With PBEsol, we obtain for Co2WReO8 [No. 3] (remark: doubtful: it includes the strain energy of another functional's geometry) a ΔHf of -1.52 eV per atom.
Calculations on InGaBP3 [No. 156] with RPBE yield a ΔHf of -0.02 eV per atom.